DFT results

| Formula | Case | Method | Remark | Directionally averaged static relative permittivity εr | Static dielectric constant ε0 in the a direction | Static dielectric tensor component εbb | εc(0) |
|---|---|---|---|---|---|---|---|
| Ti-site co-substituted BaTiO3 perovskite (1 Zn + 2 Ta, 8-f.u. cell) | single-domain Cm phase, lowest-energy configuration sampled, clamped at its stress-free lattice, 0 K, pseudocubic axes ordered a ≤ b ≤ c | r2SCAN+rVV10 with PBEsol's Born charges and ε∞ | this method missed its lab check; the cell is polar, so this may be a frozen ferroelectric's response | 62.4 | 72.5 | 57.3 | 57.3 |